First-principles data

- Mg₇Se₅Te₂ [R3m, rhombohedral]: MACE-MPA-0 (machine-learned potential) ΔHf -1.1 eV per atom
- NaBiTi2O6 [C2/m]: WC (remark: doubtful: it includes the strain energy of another functional's geometry) ΔHf -2.4 eV per atom